First-principles data

We ran r2SCAN on the 17 non-hydroxyl O atoms (those within 4 Å of the defect) at an O vacancy holding two H (charge +2; as one H on metal and a hydroxyl; the missing O was bonded to 2 In and 2 Ga; nearest metals Ga at 1.8 Å, In at 2.0 Å, Ga at 2.4 Å, In at 2.6 Å and In at 3.7 Å) in amorphous InGaZnO4 (cooled at 270 K/ps) (remark: not checked against measurements; a learned potential made the glass; without the cell's charged background, about 0.2 eV higher per unit of positive charge) and found that its initial-state contribution to the mean oxygen 1s binding-energy shift from the same atoms in the absence of the defect is 0.30 eV.